First-principles data

r²SCAN run on LiSm2FeO6 [P21/c] (remark: without scattering by spins) finished: κL along a at 300 K (BTE, r2SCAN) = 4.61 W/mK, component of the lattice thermal conductivity tensor along b at 300 K (DFT-r2SCAN, BTE) = 3.41 W/mK, lattice thermal conductivity κL in the c direction at 300 K from the phonon BTE with the r2SCAN functional = 5.70 W/mK, isotopically pure average lattice thermal conductivity at 300 K (r2SCAN, BTE) = 4.63 W/mK, phonon thermal conductivity κph in the direction where it is highest, from the Boltzmann equation with r2SCAN at 300 K = 5.74 W/mK
r²SCAN run on natroxalate (sodium ethanedioate) finished: κL along a at 300 K (BTE, r2SCAN) = 1.84 W/mK, component of the lattice thermal conductivity tensor along b at 300 K (DFT-r2SCAN, BTE) = 1.66 W/mK, lattice thermal conductivity κL in the c direction at 300 K from the phonon BTE with the r2SCAN functional = 1.60 W/mK, phonon mean free path at 50% cumulative lattice thermal conductivity at 300 K (BTE, r2SCAN) = 7.2 nm, isotopically pure average lattice thermal conductivity at 300 K (r2SCAN, BTE) = 1.71 W/mK, four-phonon scattering fraction for heat-carrying modes at 300 K from the Boltzmann transport equation with r2SCAN = 40.6 %
r²SCAN+rVV10 run on MgCaSrAs₂ [Cmc2₁] finished: κL along a at 300 K (BTE, r2SCAN) = 3.61 W/mK, component of the lattice thermal conductivity tensor along b at 300 K (DFT-r2SCAN, BTE) = 2.26 W/mK, lattice thermal conductivity κL in the c direction at 300 K from the phonon BTE with the r2SCAN functional = 2.62 W/mK, phonon mean free path at 50% cumulative lattice thermal conductivity at 300 K (BTE, r2SCAN) = 25.8 nm, isotopically pure average lattice thermal conductivity at 300 K (r2SCAN, BTE) = 2.86 W/mK, four-phonon scattering fraction for heat-carrying modes at 300 K from the Boltzmann transport equation with r2SCAN = 8.2 %
r²SCAN run on SnCdCu₂SeS₃ [Cm] finished: κL along a at 300 K (BTE, r2SCAN) = 5.66 W/mK, component of the lattice thermal conductivity tensor along b at 300 K (DFT-r2SCAN, BTE) = 5.65 W/mK, lattice thermal conductivity κL in the c direction at 300 K from the phonon BTE with the r2SCAN functional = 4.97 W/mK, phonon mean free path at 50% cumulative lattice thermal conductivity at 300 K (BTE, r2SCAN) = 183.6 nm, isotopically pure average lattice thermal conductivity at 300 K (r2SCAN, BTE) = 5.41 W/mK, four-phonon scattering fraction for heat-carrying modes at 300 K from the Boltzmann transport equation with r2SCAN = 19.0 %
r²SCAN run on MgKAs [P4/nmm] finished: κL along a at 300 K (BTE, r2SCAN) = 5.79 W/mK, component of the lattice thermal conductivity tensor along b at 300 K (DFT-r2SCAN, BTE) = 5.79 W/mK, lattice thermal conductivity κL in the c direction at 300 K from the phonon BTE with the r2SCAN functional = 1.90 W/mK, phonon mean free path at 50% cumulative lattice thermal conductivity at 300 K (BTE, r2SCAN) = 21.9 nm, isotopically pure average lattice thermal conductivity at 300 K (r2SCAN, BTE) = 4.57 W/mK, four-phonon scattering fraction for heat-carrying modes at 300 K from the Boltzmann transport equation with r2SCAN = 12.1 %
r²SCAN run on Rb₃BS₃ [P2₁/c] finished: κL along a at 300 K (BTE, r2SCAN) = 0.38 W/mK, component of the lattice thermal conductivity tensor along b at 300 K (DFT-r2SCAN, BTE) = 0.55 W/mK, lattice thermal conductivity κL in the c direction at 300 K from the phonon BTE with the r2SCAN functional = 0.44 W/mK, phonon mean free path at 50% cumulative lattice thermal conductivity at 300 K (BTE, r2SCAN) = 10.0 nm, isotopically pure average lattice thermal conductivity at 300 K (r2SCAN, BTE) = 0.46 W/mK, four-phonon scattering fraction for heat-carrying modes at 300 K from the Boltzmann transport equation with r2SCAN = 14.2 %
r²SCAN run on TlCsO₂ [P6₃/mmc] finished: κL along a at 300 K (BTE, r2SCAN) = 3.49 W/mK, component of the lattice thermal conductivity tensor along b at 300 K (DFT-r2SCAN, BTE) = 3.49 W/mK, lattice thermal conductivity κL in the c direction at 300 K from the phonon BTE with the r2SCAN functional = 2.20 W/mK, phonon mean free path at 50% cumulative lattice thermal conductivity at 300 K (BTE, r2SCAN) = 7.6 nm, isotopically pure average lattice thermal conductivity at 300 K (r2SCAN, BTE) = 3.06 W/mK, four-phonon scattering fraction for heat-carrying modes at 300 K from the Boltzmann transport equation with r2SCAN = 8.0 %
r²SCAN run on BaTa₂O₁₁P₂ [R3̄c] finished: κL along a at 300 K (BTE, r2SCAN) = 2.05 W/mK, component of the lattice thermal conductivity tensor along b at 300 K (DFT-r2SCAN, BTE) = 2.05 W/mK, lattice thermal conductivity κL in the c direction at 300 K from the phonon BTE with the r2SCAN functional = 1.29 W/mK, phonon mean free path at 50% cumulative lattice thermal conductivity at 300 K (BTE, r2SCAN) = 7.2 nm, isotopically pure average lattice thermal conductivity at 300 K (r2SCAN, BTE) = 1.81 W/mK, four-phonon scattering fraction for heat-carrying modes at 300 K from the Boltzmann transport equation with r2SCAN = 17.8 %
r²SCAN run on CdGeO3 ilmenite [R-3] finished: κL along a at 300 K (BTE, r2SCAN) = 9.62 W/mK, component of the lattice thermal conductivity tensor along b at 300 K (DFT-r2SCAN, BTE) = 9.62 W/mK, lattice thermal conductivity κL in the c direction at 300 K from the phonon BTE with the r2SCAN functional = 7.36 W/mK, phonon mean free path at 50% cumulative lattice thermal conductivity at 300 K (BTE, r2SCAN) = 59.3 nm, isotopically pure average lattice thermal conductivity at 300 K (r2SCAN, BTE) = 9.02 W/mK, four-phonon scattering fraction for heat-carrying modes at 300 K from the Boltzmann transport equation with r2SCAN = 6.0 %
r²SCAN run on Fe₂ZnCu₆Pb₃S₁₂ [I4̄] (remark: without scattering by electrons or spins; metallic, and in good metals electrons carry most of the heat; the lattice part leaves out scattering by electrons, so may be too high) finished: κL along a at 300 K (BTE, r2SCAN) = 2.77 W/mK, component of the lattice thermal conductivity tensor along b at 300 K (DFT-r2SCAN, BTE) = 2.77 W/mK, lattice thermal conductivity κL in the c direction at 300 K from the phonon BTE with the r2SCAN functional = 1.82 W/mK, isotopically pure average lattice thermal conductivity at 300 K (r2SCAN, BTE) = 2.46 W/mK, phonon thermal conductivity κph in the direction where it is highest, from the Boltzmann equation with r2SCAN at 300 K = 2.77 W/mK
r²SCAN run on B3 beryllium monosulfide finished: κL along a at 300 K (BTE, r2SCAN) = 150.06 W/mK, component of the lattice thermal conductivity tensor along b at 300 K (DFT-r2SCAN, BTE) = 150.06 W/mK, lattice thermal conductivity κL in the c direction at 300 K from the phonon BTE with the r2SCAN functional = 150.06 W/mK, phonon mean free path at 50% cumulative lattice thermal conductivity at 300 K (BTE, r2SCAN) = 154.0 nm, isotopically pure average lattice thermal conductivity at 300 K (r2SCAN, BTE) = 162.70 W/mK, four-phonon scattering fraction for heat-carrying modes at 300 K from the Boltzmann transport equation with r2SCAN = 5.2 %
r²SCAN run on BeSiAsP [Cc] finished: κL along a at 300 K (BTE, r2SCAN) = 74.57 W/mK, component of the lattice thermal conductivity tensor along b at 300 K (DFT-r2SCAN, BTE) = 74.67 W/mK, lattice thermal conductivity κL in the c direction at 300 K from the phonon BTE with the r2SCAN functional = 79.79 W/mK, phonon mean free path at 50% cumulative lattice thermal conductivity at 300 K (BTE, r2SCAN) = 557.7 nm, isotopically pure average lattice thermal conductivity at 300 K (r2SCAN, BTE) = 76.57 W/mK, proportion of the scattering of heat-conducting phonons due to four-phonon processes at 300 K with the r²SCAN meta-GGA = 5.32 %
r²SCAN run on sodium zinc orthosilicate [Pc] finished: κL along a at 300 K (BTE, r2SCAN) = 5.11 W/mK, component of the lattice thermal conductivity tensor along b at 300 K (DFT-r2SCAN, BTE) = 4.21 W/mK, lattice thermal conductivity κL in the c direction at 300 K from the phonon BTE with the r2SCAN functional = 5.76 W/mK, phonon mean free path at 50% cumulative lattice thermal conductivity at 300 K (BTE, r2SCAN) = 56.6 nm, isotopically pure average lattice thermal conductivity at 300 K (r2SCAN, BTE) = 5.31 W/mK, four-phonon scattering fraction for heat-carrying modes at 300 K from the Boltzmann transport equation with r2SCAN = 10.8 %
r²SCAN+rVV10 run on AlGe₂Sb [I4̄2d] finished: κL along a at 300 K (BTE, r2SCAN) = 20.11 W/mK, component of the lattice thermal conductivity tensor along b at 300 K (DFT-r2SCAN, BTE) = 20.11 W/mK, lattice thermal conductivity κL in the c direction at 300 K from the phonon BTE with the r2SCAN functional = 16.75 W/mK, phonon mean free path at 50% cumulative lattice thermal conductivity at 300 K (BTE, r2SCAN) = 202.3 nm, isotopically pure average lattice thermal conductivity at 300 K (r2SCAN, BTE) = 20.22 W/mK, four-phonon scattering fraction for heat-carrying modes at 300 K from the Boltzmann transport equation with r2SCAN = 11.3 %
r²SCAN run on Sr3AlO4F [I4/mcm] finished: κL along a at 300 K (BTE, r2SCAN) = 1.94 W/mK, component of the lattice thermal conductivity tensor along b at 300 K (DFT-r2SCAN, BTE) = 1.94 W/mK, lattice thermal conductivity κL in the c direction at 300 K from the phonon BTE with the r2SCAN functional = 1.74 W/mK, phonon mean free path at 50% cumulative lattice thermal conductivity at 300 K (BTE, r2SCAN) = 2.4 nm, isotopically pure average lattice thermal conductivity at 300 K (r2SCAN, BTE) = 1.87 W/mK, four-phonon scattering fraction for heat-carrying modes at 300 K from the Boltzmann transport equation with r2SCAN = 24.5 %
r²SCAN+rVV10 run on CoNbO4 [C2/m] finished: κL along a at 300 K (BTE, r2SCAN) = 23.77 W/mK, component of the lattice thermal conductivity tensor along b at 300 K (DFT-r2SCAN, BTE) = 31.90 W/mK, lattice thermal conductivity κL in the c direction at 300 K from the phonon BTE with the r2SCAN functional = 24.69 W/mK, phonon mean free path at 50% cumulative lattice thermal conductivity at 300 K (BTE, r2SCAN) = 105.8 nm, isotopically pure average lattice thermal conductivity at 300 K (r2SCAN, BTE) = 26.82 W/mK, four-phonon scattering fraction for heat-carrying modes at 300 K from the Boltzmann transport equation with r2SCAN = 2.5 %
r²SCAN+rVV10 run on MgZnTeSe [R3m] finished: κL along a at 300 K (BTE, r2SCAN) = 14.97 W/mK, component of the lattice thermal conductivity tensor along b at 300 K (DFT-r2SCAN, BTE) = 14.97 W/mK, lattice thermal conductivity κL in the c direction at 300 K from the phonon BTE with the r2SCAN functional = 11.02 W/mK, phonon mean free path at 50% cumulative lattice thermal conductivity at 300 K (BTE, r2SCAN) = 116.6 nm, isotopically pure average lattice thermal conductivity at 300 K (r2SCAN, BTE) = 14.30 W/mK, four-phonon scattering fraction for heat-carrying modes at 300 K from the Boltzmann transport equation with r2SCAN = 15.6 %
r²SCAN run on In₃AgP₂Te₂ [P4̄m2] finished: κL along a at 300 K (BTE, r2SCAN) = 3.14 W/mK, component of the lattice thermal conductivity tensor along b at 300 K (DFT-r2SCAN, BTE) = 3.14 W/mK, lattice thermal conductivity κL in the c direction at 300 K from the phonon BTE with the r2SCAN functional = 1.38 W/mK, phonon mean free path at 50% cumulative lattice thermal conductivity at 300 K (BTE, r2SCAN) = 21.3 nm, isotopically pure average lattice thermal conductivity at 300 K (r2SCAN, BTE) = 2.56 W/mK, four-phonon scattering fraction for heat-carrying modes at 300 K from the Boltzmann transport equation with r2SCAN = 26.9 %
r²SCAN+rVV10 run on zinc-blende CdSe [F-43m] finished: κL along a at 300 K (BTE, r2SCAN) = 6.96 W/mK, component of the lattice thermal conductivity tensor along b at 300 K (DFT-r2SCAN, BTE) = 6.96 W/mK, lattice thermal conductivity κL in the c direction at 300 K from the phonon BTE with the r2SCAN functional = 6.96 W/mK, phonon mean free path at 50% cumulative lattice thermal conductivity at 300 K (BTE, r2SCAN) = 140.1 nm, isotopically pure average lattice thermal conductivity at 300 K (r2SCAN, BTE) = 7.20 W/mK, four-phonon scattering fraction for heat-carrying modes at 300 K from the Boltzmann transport equation with r2SCAN = 42.8 % [lab value: CdSe (hexagonal, P63mc): thermal conductivity 6.9 W/(m K) (single crystal, along c); CdSe (hexagonal, point group 6mm, P63mc): thermal conductivity 6.2 W/(m K) (single crystal, in the basal plane, 293 K)]
r²SCAN+rVV10 run on CsCu3TiSe4 [P21/m] finished: κL along a at 300 K (BTE, r2SCAN) = 1.02 W/mK, component of the lattice thermal conductivity tensor along b at 300 K (DFT-r2SCAN, BTE) = 0.66 W/mK, lattice thermal conductivity κL in the c direction at 300 K from the phonon BTE with the r2SCAN functional = 0.43 W/mK, phonon mean free path at 50% cumulative lattice thermal conductivity at 300 K (BTE, r2SCAN) = 20.3 nm, isotopically pure average lattice thermal conductivity at 300 K (r2SCAN, BTE) = 0.69 W/mK, four-phonon scattering fraction for heat-carrying modes at 300 K from the Boltzmann transport equation with r2SCAN = 13.4 %
r²SCAN+rVV10 run on In₃AsS₃ [Cm] finished: κL along a at 300 K (BTE, r2SCAN) = 2.15 W/mK, component of the lattice thermal conductivity tensor along b at 300 K (DFT-r2SCAN, BTE) = 3.62 W/mK, lattice thermal conductivity κL in the c direction at 300 K from the phonon BTE with the r2SCAN functional = 1.61 W/mK, phonon mean free path at 50% cumulative lattice thermal conductivity at 300 K (BTE, r2SCAN) = 24.8 nm, isotopically pure average lattice thermal conductivity at 300 K (r2SCAN, BTE) = 2.40 W/mK, four-phonon scattering fraction for heat-carrying modes at 300 K from the Boltzmann transport equation with r2SCAN = 37.0 %
r²SCAN run on ordered Hf₀.₅Zr₀.₅O₂ [P2₁/c] finished: κL along a at 300 K (BTE, r2SCAN) = 13.94 W/mK, component of the lattice thermal conductivity tensor along b at 300 K (DFT-r2SCAN, BTE) = 12.85 W/mK, lattice thermal conductivity κL in the c direction at 300 K from the phonon BTE with the r2SCAN functional = 15.25 W/mK, phonon mean free path at 50% cumulative lattice thermal conductivity at 300 K (BTE, r2SCAN) = 32.4 nm, isotopically pure average lattice thermal conductivity at 300 K (r2SCAN, BTE) = 14.57 W/mK, four-phonon scattering fraction for heat-carrying modes at 300 K from the Boltzmann transport equation with r2SCAN = 5.6 %
r²SCAN+rVV10 run on chalcopyrite ZnSiSb₂ finished: κL along a at 300 K (BTE, r2SCAN) = 21.78 W/mK, component of the lattice thermal conductivity tensor along b at 300 K (DFT-r2SCAN, BTE) = 21.78 W/mK, lattice thermal conductivity κL in the c direction at 300 K from the phonon BTE with the r2SCAN functional = 20.45 W/mK, phonon mean free path at 50% cumulative lattice thermal conductivity at 300 K (BTE, r2SCAN) = 427.1 nm, isotopically pure average lattice thermal conductivity at 300 K (r2SCAN, BTE) = 21.88 W/mK, four-phonon scattering fraction for heat-carrying modes at 300 K from the Boltzmann transport equation with r2SCAN = 15.1 %
r²SCAN run on monoclinic zinc metasilicate pyroxene finished: κL along a at 300 K (BTE, r2SCAN) = 2.27 W/mK, component of the lattice thermal conductivity tensor along b at 300 K (DFT-r2SCAN, BTE) = 2.07 W/mK, lattice thermal conductivity κL in the c direction at 300 K from the phonon BTE with the r2SCAN functional = 5.01 W/mK, phonon mean free path at 50% cumulative lattice thermal conductivity at 300 K (BTE, r2SCAN) = 7.6 nm, isotopically pure average lattice thermal conductivity at 300 K (r2SCAN, BTE) = 3.36 W/mK, four-phonon scattering fraction for heat-carrying modes at 300 K from the Boltzmann transport equation with r2SCAN = 16.7 %
r²SCAN run on SnHf₃O₈ [P2] finished: κL along a at 300 K (BTE, r2SCAN) = 13.00 W/mK, component of the lattice thermal conductivity tensor along b at 300 K (DFT-r2SCAN, BTE) = 8.49 W/mK, lattice thermal conductivity κL in the c direction at 300 K from the phonon BTE with the r2SCAN functional = 12.73 W/mK, phonon mean free path at 50% cumulative lattice thermal conductivity at 300 K (BTE, r2SCAN) = 58.7 nm, isotopically pure average lattice thermal conductivity at 300 K (r2SCAN, BTE) = 11.48 W/mK, four-phonon scattering fraction for heat-carrying modes at 300 K from the Boltzmann transport equation with r2SCAN = 2.8 %
r²SCAN run on Al₂Ag₂SeS₃ [C2] finished: κL along a at 300 K (BTE, r2SCAN) = 0.91 W/mK, component of the lattice thermal conductivity tensor along b at 300 K (DFT-r2SCAN, BTE) = 0.84 W/mK, lattice thermal conductivity κL in the c direction at 300 K from the phonon BTE with the r2SCAN functional = 0.95 W/mK, phonon mean free path at 50% cumulative lattice thermal conductivity at 300 K (BTE, r2SCAN) = 6.8 nm, isotopically pure average lattice thermal conductivity at 300 K (r2SCAN, BTE) = 0.88 W/mK, four-phonon scattering fraction for heat-carrying modes at 300 K from the Boltzmann transport equation with r2SCAN = 25.2 %
r²SCAN run on Zn₂Ge₂AsP₃ [C2] finished: κL along a at 300 K (BTE, r2SCAN) = 27.54 W/mK, component of the lattice thermal conductivity tensor along b at 300 K (DFT-r2SCAN, BTE) = 25.76 W/mK, lattice thermal conductivity κL in the c direction at 300 K from the phonon BTE with the r2SCAN functional = 29.72 W/mK, phonon mean free path at 50% cumulative lattice thermal conductivity at 300 K (BTE, r2SCAN) = 361.4 nm, isotopically pure average lattice thermal conductivity at 300 K (r2SCAN, BTE) = 29.48 W/mK, four-phonon scattering fraction for heat-carrying modes at 300 K from the Boltzmann transport equation with r2SCAN = 7.2 %
r²SCAN+rVV10 run on Ga7AlSb8 [F-43m] finished: κL along a at 300 K (BTE, r2SCAN) = 35.47 W/mK, component of the lattice thermal conductivity tensor along b at 300 K (DFT-r2SCAN, BTE) = 35.47 W/mK, lattice thermal conductivity κL in the c direction at 300 K from the phonon BTE with the r2SCAN functional = 35.47 W/mK, phonon mean free path at 50% cumulative lattice thermal conductivity at 300 K (BTE, r2SCAN) = 669.4 nm, isotopically pure average lattice thermal conductivity at 300 K (r2SCAN, BTE) = 36.22 W/mK, four-phonon scattering fraction for heat-carrying modes at 300 K from the Boltzmann transport equation with r2SCAN = 19.0 %
r²SCAN run on Ba₃Si₂As₄ [C2/c] finished: κL along a at 300 K (BTE, r2SCAN) = 1.20 W/mK, component of the lattice thermal conductivity tensor along b at 300 K (DFT-r2SCAN, BTE) = 0.95 W/mK, lattice thermal conductivity κL in the c direction at 300 K from the phonon BTE with the r2SCAN functional = 1.09 W/mK, phonon mean free path at 50% cumulative lattice thermal conductivity at 300 K (BTE, r2SCAN) = 18.4 nm, isotopically pure average lattice thermal conductivity at 300 K (r2SCAN, BTE) = 1.15 W/mK, four-phonon scattering fraction for heat-carrying modes at 300 K from the Boltzmann transport equation with r2SCAN = 13.0 %
r²SCAN run on triclinic CaGe₂O₅ finished: κL along a at 300 K (BTE, r2SCAN) = 7.05 W/mK, component of the lattice thermal conductivity tensor along b at 300 K (DFT-r2SCAN, BTE) = 7.28 W/mK, lattice thermal conductivity κL in the c direction at 300 K from the phonon BTE with the r2SCAN functional = 7.49 W/mK, phonon mean free path at 50% cumulative lattice thermal conductivity at 300 K (BTE, r2SCAN) = 29.6 nm, isotopically pure average lattice thermal conductivity at 300 K (r2SCAN, BTE) = 7.64 W/mK, four-phonon scattering fraction for heat-carrying modes at 300 K from the Boltzmann transport equation with r2SCAN = 5.8 %
r²SCAN run on Ga₂Sr₂S₅ [Pbca] finished: κL along a at 300 K (BTE, r2SCAN) = 1.68 W/mK, component of the lattice thermal conductivity tensor along b at 300 K (DFT-r2SCAN, BTE) = 1.28 W/mK, lattice thermal conductivity κL in the c direction at 300 K from the phonon BTE with the r2SCAN functional = 1.65 W/mK, phonon mean free path at 50% cumulative lattice thermal conductivity at 300 K (BTE, r2SCAN) = 35.6 nm, isotopically pure average lattice thermal conductivity at 300 K (r2SCAN, BTE) = 1.56 W/mK, four-phonon scattering fraction for heat-carrying modes at 300 K from the Boltzmann transport equation with r2SCAN = 6.0 %
r²SCAN+rVV10 run on In₂CuPS₂ [I4̄m2] finished: κL along a at 300 K (BTE, r2SCAN) = 9.91 W/mK, component of the lattice thermal conductivity tensor along b at 300 K (DFT-r2SCAN, BTE) = 9.91 W/mK, lattice thermal conductivity κL in the c direction at 300 K from the phonon BTE with the r2SCAN functional = 6.46 W/mK, phonon mean free path at 50% cumulative lattice thermal conductivity at 300 K (BTE, r2SCAN) = 156.1 nm, isotopically pure average lattice thermal conductivity at 300 K (r2SCAN, BTE) = 8.79 W/mK, four-phonon scattering fraction for heat-carrying modes at 300 K from the Boltzmann transport equation with r2SCAN = 21.2 %